Calculated properties

formula; space group; method; result
Fe2TaY; P4/mmm; r2SCAN; "density of states at the Fermi energy including spin-orbit interaction 0.84 per eV per atom; cohesive energy per atom with spin-orbit coupling (SOC) 5.05 eV atom⁻¹"
Ca4IrPt; C2/c; r2SCAN; "density of states at the Fermi energy including spin-orbit interaction 0.42 per eV per atom; cohesive energy per atom with spin-orbit coupling (SOC) 3.87 eV atom⁻¹"
Ti4SnC2S; P-6m2; r2SCAN; density of states at the Fermi energy including spin-orbit interaction 0.45 per eV per atom
As4Cu2Hf2Pd2Zr; Pm; r2SCAN; density of states at the Fermi energy including spin-orbit interaction 0.37 per eV per atom
O13Pb4Sb3Zr; R3m; r2SCAN; density of states at the Fermi energy including spin-orbit interaction 0.14 per eV per atom
Ag2Br9HgRb3; P-3m1; r2SCAN+rVV10; density of states at the Fermi energy including spin-orbit interaction 0.23 per eV per atom
Am2BaS4; Pnma; r2SCAN+rVV10; density of states at the Fermi energy including spin-orbit interaction 0.62 per eV per atom
OsCl6; P-31m; r2SCAN+rVV10; "density of states at the Fermi energy including spin-orbit interaction 0.48 per eV per atom; cohesive energy per atom with spin-orbit coupling (SOC) 2.86 eV atom⁻¹"
YIr3Si7; R-3c; r2SCAN; "density of states at the Fermi energy including spin-orbit interaction 0.013 per eV per atom; cohesive energy per atom with spin-orbit coupling (SOC) 5.82 eV atom⁻¹"
AsSc8Si3Te4; R-3m; r2SCAN; density of states at the Fermi energy including spin-orbit interaction 0.22 per eV per atom
VWMo3; Cmcm; r2SCAN; density of states at the Fermi energy including spin-orbit interaction 0.42 per eV per atom
Ge4IrPt3Sr2; P-4m2; r2SCAN; density of states at the Fermi energy including spin-orbit interaction 0.38 per eV per atom
HfNbSb; I4/mmm; r2SCAN; density of states at the Fermi energy including spin-orbit interaction 0.51 per eV per atom
MoTa2Ti6; P-3; r2SCAN; density of states at the Fermi energy including spin-orbit interaction 0.96 per eV per atom
Ba4O12Re2Rh; R3m; r2SCAN; density of states at the Fermi energy including spin-orbit interaction 0.25 per eV per atom
AgGe3La2Pt4; P-4m2; r2SCAN; density of states at the Fermi energy including spin-orbit interaction 0.47 per eV per atom
BaBiPtSb; Cmcm; r2SCAN+rVV10; density of states at the Fermi energy including spin-orbit interaction 0.31 per eV per atom
PuRb3Se6Th2; C2/m; r2SCAN+rVV10; density of states at the Fermi energy including spin-orbit interaction 0.40 per eV per atom
Pt3Sb4Sr2Zn; P-4m2; r2SCAN; density of states at the Fermi energy including spin-orbit interaction 0.30 per eV per atom
La5Pt3; P6_3/mcm; r2SCAN; "density of states at the Fermi energy including spin-orbit interaction 0.84 per eV per atom; cohesive energy per atom with spin-orbit coupling (SOC) 5.29 eV atom⁻¹"
Au3Mg4Pt2; C2/m; r2SCAN; density of states at the Fermi energy including spin-orbit interaction 0.24 per eV per atom
Ni2RuIr; Cm; r2SCAN; "density of states at the Fermi energy including spin-orbit interaction 0.96 per eV per atom; cohesive energy per atom with spin-orbit coupling (SOC) 5.37 eV atom⁻¹"
Li2CrUS4; P2/m; r2SCAN; density of states at the Fermi energy including spin-orbit interaction 0.09 per eV per atom
Ba2PtZn3; Fmmm; r2SCAN; density of states at the Fermi energy including spin-orbit interaction 0.60 per eV per atom